Within SevenNet-l3i5+D3(BJ) (machine-learned potential), CaAgTeI in No. 12 is found to have a volume of 31 Å³ per atom.
Within LDA, Tl₃CdSb in No. 11 is found to have a density of states within about 0.4 eV of the Fermi level of 0.431 states/eV per atom.
The Ag_In defect in Nb₃In in No. 223 (1/8 substitution) was studied in r²SCAN, where its lattice constant a equals 5.296 Å, its mean distance from the doped site to its 12 nearest neighbours equals 2.950 Å and its change in volume per atom equals -0.569 %.
Within MS-B86bl, CaMnRhP₂(100) surface in No. 119 (t_film = 3.9 Å) is found to have an ionization potential of 3.2 eV.
The Hg_In defect (site 3 of 8) in In₈P₃As₅ in No. 156 (1/24 substitution) was studied in r2SCAN+D4 (remark: doubtful: the moment doesn't fit the electron count, so bands are partly filled on this k-mesh), where its net spin moment of the cell equals 0.540 μB and its largest spin moment on one atom equals 0.041 μB.
The neutral Ta_Mo defect in Zr₂TaMoC₄ in No. 1 (32-atom supercell, referenced to the pure elements) was studied in r2SCAN+SOC (remark: doubtful: it includes the strain energy of another functional's geometry), where its defect formation energy equals -1.8 eV.
Within r²SCAN, a (101̄0) thin film of Rb₂NaRhBr₆ (film thickness ~13 Å, plane indexed on the ordered lattice, Tl replacing the outermost Rb atoms) is found to have an ionization potential of 6.2 eV.
YPd₂Zn₄ in No. 136 was studied in r2SCAN+D3(BJ)-ATM, where its volume equals 16 Å³ per atom.